{"compound": "InTe2Se", "space_group": "P21/m", "system": "at 300 K", "method": "r2SCAN+rVV10", "phonon frequency below which 50% of the heat is carried [cm⁻¹]": 52, "phonon frequency below which 90% of the heat is carried [cm⁻¹]": 103}
{"compound": "RbAgTe", "space_group": "P63/mmc", "system": "at 300 K", "method": "r2SCAN+rVV10", "phonon frequency below which 50% of the heat is carried [cm⁻¹]": 34, "phonon frequency below which 90% of the heat is carried [cm⁻¹]": 68}
{"compound": "Sr3SiO", "space_group": "Pnma", "system": "at 600 K", "method": "r2SCAN+rVV10", "phonon frequency below which 50% of the heat is carried [cm⁻¹]": 65, "phonon frequency below which 90% of the heat is carried [cm⁻¹]": 161}
{"compound": "trigonal Ge3Te2Se", "space_group": "P3m1", "system": "at 300 K", "method": "r2SCAN+rVV10", "phonon frequency below which 50% of the heat is carried [cm⁻¹]": 51, "phonon frequency below which 90% of the heat is carried [cm⁻¹]": 116}
{"compound": "orthorhombic thulium orthoferrite (TmFeO3)", "space_group": "Pnma", "system": "at 300 K", "method": "r2SCAN+U", "phonon frequency below which 50% of the heat is carried [cm⁻¹]": 59, "phonon frequency below which 90% of the heat is carried [cm⁻¹]": 248}
{"compound": "trigonal KGaPH", "space_group": "P3m1", "system": "at 600 K", "method": "DFT (r2SCAN)", "phonon frequency below which 50% of the heat is carried [cm⁻¹]": 67, "phonon frequency below which 90% of the heat is carried [cm⁻¹]": 135}
{"compound": "orthorhombic CuCrGeS4", "space_group": "Imma", "system": "at 600 K", "method": "DFT (r2SCAN)", "phonon frequency below which 50% of the heat is carried [cm⁻¹]": 50, "phonon frequency below which 90% of the heat is carried [cm⁻¹]": 122}
{"compound": "orthorhombic Y4TiSi2O9F6", "space_group": "Cmcm", "system": "at 600 K", "method": "DFT (r2SCAN)", "phonon frequency below which 50% of the heat is carried [cm⁻¹]": 70, "phonon frequency below which 90% of the heat is carried [cm⁻¹]": 260}